crystal & symmetry & case & theory & remark & result \\
\hline
zinc blende gallium arsenide & F-43m, No. 216 & O$_\text{As}$-Se$_\text{As}$ pair, charge +1, spin 1/2, about Cs symmetry, nucleus: As with 4 Ga at 2.45 to 2.46 Å, 6.22 Å from the atom with the most spin, mean of 2 alike & r2SCAN on HSE06 geometries & this charge is never the stable one; the isotropic part lacks core polarization; in a test radical the isotropic part was over 25% off the all-electron value & isotropic ⁷⁵As hyperfine coupling a 45.4 MHz; axial ⁷⁵As hyperfine coupling b (A∥ = a + 2b) 6.72 MHz \\
the gas-phase protolysis TiCl4 + HBr → TiBrCl3 + HCl & - & - & transition-state theory with Eckart tunneling on ωB97M-V//ωB97X-D3(BJ) & this method missed its lab check on rates & log10 of the reaction probability per collision (100 °C, high-pressure limit) -11.9; log10 of the reaction probability per collision (200 °C, high-pressure limit) -10.0; log10 of the reaction probability per collision (300 °C, high-pressure limit) -8.7; log10 of the reaction probability per collision (400 °C, high-pressure limit) -7.8 \\
IGZO & P2/m, No. 10 & Hf$_\text{In}$-O$_\text{i}$ pair, with its cations ordered, on the In site with 6 O neighbours at a mean 2.19 Å, net spin 1 μB at charge +2 and 0 μB at charge +1 & HSE & from an extrapolated curve; such values missed their lab check & relaxation energy (charge +2, from the geometry of charge +1) 1.24 eV; Huang Rhys factor (charge +2, from the geometry of charge +1) 40 \\
monoclinic HfO2 & P21/c & Sc on Hf's site next to a vacancy of O, charge 0, spin 1/2, on the O site with 3 Hf at a mean 2.08 Å, about C1 symmetry, nucleus: Sc with 6 O at 2.05 to 2.23 Å, part of the defect, 4.1 Å from the atom with the most spin & PBEsol on HSE06 geometries & - & net spin on the atom (in its Voronoi cell) 0.162 electrons \\
amorphous In-Ga-Zn oxide (In:Ga:Zn = 2:1:3) & - & O atom (bonded to 3 In and 1 Zn; 2.82 Å from the defect) at an O vacancy (charge 0; the missing O was bonded to 2 In, 1 Ga and 1 Zn; nearest metals In at 1.7 Å, Zn at 1.9 Å, Ga at 2.1 Å, In at 2.7 Å and Zn at 3.7 Å) & LAK on r2SCAN geometries & such values missed their lab check; a learned potential made the glass & quadrupole coupling C_Q of ¹⁷O 4.45 MHz \\
Ca-Si codoped zincblende Al$_{0.67}$Sc$_{0.33}$N with 2.08% and 2.08% of the cations replaced, respectively & - & stress-free, one quasi-random Al30Sc16SiCaN48 cell & DFT-LDA & not checked against measurements & energy relative to the wurtzite phase 110.5 meV per formula unit \\
rock salt magnesium oxide & - & Ga$_\text{Mg}$-Ga$_\text{Mg}$ pair, charge 0, atom: Ga with 6 O at 2.00 to 2.09 Å, part of the defect & HSE06 ΔSCF on r2SCAN geometries & such values missed their lab check, which had only other elements & core-level Ga 2p binding-energy shift (relative to Ga on Mg's site at charge +1) -0.54 eV \\
F- and NH-containing amorphous Si$_{3}$N$_{4}$ after atomic rearrangement & - & one impact of a neutral 50 eV Ar atom, incident at 30° from the normal, on a line that passes 1.59 Å from H 1.0 Å below the top and 1.66 Å from N 1.8 Å below the top, slab at 0 K, depths below the host's highest atom, negative above it & r2SCAN molecular dynamics & the slab is thin for this impact; one trajectory, not a mean; a learned potential made the glass & depth of the projectile (at 27.5 fs) 1.22 Å; depth of the projectile (at 28.8 fs) 1.31 Å; depth of the projectile (at 101.9 fs) 1.93 Å; depth of the projectile (at 247.8 fs) 1.90 Å; depth of the projectile (at 369.3 fs) 2.09 Å; depth of the projectile (at 531.3 fs) 1.95 Å \\
MgAl$_{2}$O$_{4}$ spinel & Fd$\bar{3}$m, No. 227 & bismuth replacing aluminum & r2SCAN with HSE06 band edges & spin-orbit coupling matters here, and is left out; an unsure finite-size correction; the host's gap may be too narrow & transition level above valence band (+2/+1) 2.30 eV; transition level below conduction band (+2/+1) 4.88 eV; transition level above valence band (-2/-3) 6.80 eV; transition level below conduction band (-2/-3) 0.38 eV \\
one Ir adatom on strained Ni(111) (ε$_{xx}$ = ε$_{yy}$ = +1.5%) & - & - & RPBE & - & distance to the nearest Ni atom (at the easiest hop's saddle) 2.31 Å; height above the clean surface's outermost atom (at the easiest hop's saddle) 1.75 Å; Bader charge (at the easiest hop's saddle) -0.34 e; magnitude of its Hirshfeld spin moment (at the easiest hop's saddle) 1.52 μB \\
α-cristobalite SiO$_{2}$(101) slab bearing 4.9 single silanols (≡Si-OH) per square nanometer of surface & - & band of the Si-O stretch of OH bonded to Si (mixed with the motion of the slab's own bonds; one mode per cell) at the reacting site before the step O-HfCl3* + H2S → O-HfCl2(SH)* + HCl (earlier: HfCl4 binds at O-H and loses Cl as HCl), 1.6 nm² cell & rev-vdW-DF2 & such values missed their lab check in r2SCAN+rVV10 & harmonic wavenumber 946 cm-1 \\
niobium nitride & P-6m2, No. 187 & F hopping between interstitial positions & r2SCAN+rVV10 on rescaled r2SCAN geometries & not checked against measurements & migration barrier for diffusion along [001] (without zero-point energy) 3.08 eV; migration barrier for diffusion along [001] (with zero-point energy from r2SCAN) 3.04 eV \\